Computed values

thermal ALD of RuAl on Al-terminated RuAl(100) from RuCp2, then Al(CH3)3, then H2 (doses: 10 Pa for 2 s then 100 Pa for 10 s then 100 Pa for 10 s, with 5 s purges) was studied in a mean-field microkinetic model on optB88-vdW//rev-vdW-DF2 (worse than guessing on published processes) (remark: this model missed its lab check; the model has no sink for the precursor's carbon, so any that stays limits growth; no growth of RuAl, with solid C favoured; that may be false, as this functional puts deposition too far uphill; not yet steady), where its net Al atom uptake per ALD cycle at 200 °C equals 0.0091 atoms/nm², its net Ru atom uptake per ALD cycle at 200 °C equals 0.00 atoms/nm², its net Al atom uptake per ALD cycle at 300 °C equals 0.054 atoms/nm² and its net Ru atom uptake per ALD cycle at 300 °C equals 0.018 atoms/nm².
thermal atomic layer deposition of RhAl from Rh(CH2CHCH2)3 followed by Al(CH3)3 on the mixed Al/Rh-terminated RhAl(110) surface (doses: 10 Pa for 2 s then 100 Pa for 10 s, with 5 s purges) was studied in a mean-field microkinetic model on r2SCAN+rVV10//rev-vdW-DF2 (worse than guessing on published processes) (remark: this model missed its lab check; the model has no sink for the precursor's carbon, so any that stays limits growth; the cycles deposit an excess of the co-reactant's metal, with solid C favoured; the co-reactant alone keeps depositing its own metal), where its net Al atom uptake per ALD cycle at 400 °C equals 5.1 atoms/nm² and its net Rh atom uptake per ALD cycle at 400 °C equals 0.00 atoms/nm².
thermal ALD of Al3Ta on Al-terminated Al3Ta(110) from Ta(CH3O)5, then AlI3, then H2 (doses: 10 Pa for 2 s then 100 Pa for 10 s then 100 Pa for 10 s, with 5 s purges) was studied in a mean-field microkinetic model on RPBE//rev-vdW-DF2 (worse than guessing on published processes) (remark: this model missed its lab check; the model has no sink for the precursor's carbon, so any that stays limits growth; saturation is unsure, as dense layers rebuild the surface; no growth of Al3Ta, with solid Ta2O5 favoured; that may be false, as this functional puts deposition too far uphill; not yet steady), where its net Al atom uptake per ALD cycle at 400 °C equals -0.040 atoms/nm² and its net Ta atom uptake per ALD cycle at 400 °C equals -0.014 atoms/nm².
Within a mean-field microkinetic model on optB88-vdW//rev-vdW-DF2 (worse than guessing on published processes), thermal ALD of NiAl on Al/Ni-terminated NiAl(110) from Ni(tmeda)Cl2, then Al(N(CH3)2)3, then H2 (doses: 10 Pa for 2 s then 100 Pa for 10 s then 100 Pa for 10 s, with 5 s purges, tmeda: tetramethylethylenediamine) (remark: this model missed its lab check; the model has no sink for the precursor's carbon, so any that stays limits growth; no growth of NiAl, with solid C favoured; that may be false, as this functional puts deposition too far uphill; a gap in growth may be false, as a full layer can jam in the model) is found to have a net Al atom uptake per ALD cycle at 200 °C of 0.00 atoms/nm² and a net Ni atom uptake per ALD cycle at 200 °C of 0.00 atoms/nm².
Within a mean-field microkinetic model on rev-vdW-DF2 (worse than guessing on published processes), thermal ALD of TiAl on Al-terminated γ-TiAl(110) from Ti(N(CH3)2)4, then Al(N(CH3)2)3, then H2 (doses: 10 Pa for 2 s then 100 Pa for 10 s then 100 Pa for 10 s, with 5 s purges) (remark: this model missed its lab check; the model has no sink for the precursor's carbon, so any that stays limits growth; saturation is unsure, as dense layers rebuild the surface; no growth of TiAl, with solid TiC favoured; that may be false, as this functional puts deposition too far uphill) is found to have a net Al atom uptake per ALD cycle at 100 °C of 0.00 atoms/nm², a net Ti atom uptake per ALD cycle at 100 °C of 0.00 atoms/nm², a net Al atom uptake per ALD cycle at 400 °C of 0.00 atoms/nm² and a net Ti atom uptake per ALD cycle at 400 °C of 0.00 atoms/nm².
Within a mean-field microkinetic model on RPBE//rev-vdW-DF2 (worse than guessing on published processes), thermal ALD of CuAl2 on Al-terminated θ-CuAl2(001) from Cu(P(CH3)3)Cp, then Al(CH3)3 (doses: 10 Pa for 2 s then 100 Pa for 10 s, with 5 s purges) (remark: this model missed its lab check; the precursor already loosens a ligand as it lands; the model has no sink for the precursor's carbon, so any that stays limits growth; saturation is unsure, as dense layers rebuild the surface; no growth of CuAl2, with solid C favoured; that may be false, as this functional puts deposition too far uphill; the co-reactant alone keeps depositing its own metal; not yet steady) is found to have a net Al atom uptake per ALD cycle at 300 °C of 0.24 atoms/nm² and a net Cu atom uptake per ALD cycle at 300 °C of 0.081 atoms/nm².
Within a mean-field microkinetic model on RPBE//rev-vdW-DF2 (worse than guessing on published processes), the CoAl film grown by thermal ALD from successive Co(CO)3(NO), Al(CH3)3 and H2 exposures, in that order, on Al/Co-terminated CoAl(110) (doses: 10 Pa for 2 s then 100 Pa for 10 s then 100 Pa for 10 s, with 5 s purges) (remark: this model missed its lab check; growth from the precursor alone may be false; the model has no sink for the precursor's carbon, so any that stays limits growth; saturation is unsure, as dense layers rebuild the surface; no growth of CoAl, with solid AlN favoured; that may be false, as this functional puts deposition too far uphill) is found to have a net Al atom uptake per ALD cycle at 100 °C of 0.00 atoms/nm² and a net Co atom uptake per ALD cycle at 100 °C of 0.00 atoms/nm².
the IrAl film grown by thermal ALD from successive IrH(PF3)4, Al(CH3)3 and H2 exposures, in that order, on Al/Ir-terminated IrAl(110) (doses: 10 Pa for 2 s then 100 Pa for 10 s then 100 Pa for 10 s, with 5 s purges) was studied in a mean-field microkinetic model on rev-vdW-DF2 (worse than guessing on published processes) (remark: this model missed its lab check; growth from the precursor alone may be false; no growth of IrAl; that may be false, as this functional puts deposition too far uphill), where its net Al atom uptake per ALD cycle at 100 °C equals 0.00 atoms/nm² and its net Ir atom uptake per ALD cycle at 100 °C equals 0.00 atoms/nm².
the thermal ALD cycle Ti(CH3)Cl3 → purge → Al(CH3)3 → purge for Al3Ti on the Al-terminated (110) surface of Al3Ti (doses: 10 Pa for 2 s then 100 Pa for 10 s, with 5 s purges) was studied in a mean-field microkinetic model on RPBE//rev-vdW-DF2 (worse than guessing on published processes) (remark: this model missed its lab check; the model has no sink for the precursor's carbon, so any that stays limits growth; saturation is unsure, as dense layers rebuild the surface; the cycles deposit an excess of the co-reactant's metal, with solid C favoured; the co-reactant alone keeps depositing its own metal), where its net Al atom uptake per ALD cycle at 400 °C equals 5.2 atoms/nm² and its net Ti atom uptake per ALD cycle at 400 °C equals 0.00 atoms/nm².
Within a mean-field microkinetic model on RPBE//rev-vdW-DF2 (worse than guessing on published processes), thermal ALD of Al3Sc on Al/Sc-terminated Al3Sc(111) from ScCl3, then Al(CH3)3, then H2 (doses: 10 Pa for 2 s then 100 Pa for 10 s then 100 Pa for 10 s, with 5 s purges) (remark: this model missed its lab check; saturation is unsure, as dense layers rebuild the surface; no growth of Al3Sc; that may be false, as this functional puts deposition too far uphill) is found to have a net Al atom uptake per ALD cycle at 100 °C of 0.00 atoms/nm² and a net Sc atom uptake per ALD cycle at 100 °C of 0.00 atoms/nm².